| Crystal | Space group | Case | Theory | Calculated energy gap [eV] |
|---|---|---|---|---|
| Ge1 Si3 Ta1 Ti3 | Pm | - | LAK | 0.0 |
| Co1 Cu1 Pt1 | P3m1 | +4.5% biaxial strain parallel to (0001) | GGA-PBEsol | 0.0 |
| La1 O6 Rb1 Sn2 | I-42m | - | HSE06@PBE | 3.1 |
| Al1 La2 Lu1 O6 | C2/m | - | LAK | 4.3 |
| Mo1 Re1 S8 Sn2 | Pmm2 | +1% [001] uniaxial strain, lateral dimensions fixed | DFT-LDA | 0.0 |
| Ge2 W1 Zr1 | Pmmn | - | WC | 0.0 |
| Al1 B5 N3 P3 | C2 | - | HSE06@PBE | 1.9 |
| tetragonal zircon BiVO4 | I41/amd | at 12 GPa | GGA-PBEsol | 2.1 |
| Al8 Co1 Cu3 | C2 | - | r²SCAN | 0.0 |
| As1 Nb1 P1 Ta1 | Imm2 | +1.6% [010] uniaxial strain | r²SCAN | 0.0 |
| Al3 N8 P3 | P-6 | at p = 15 GPa | SCAN | 1.0 |
| Mo1 Se3 Te1 Ti1 | - | 2D slab | GGA-PBEsol | 0.0 |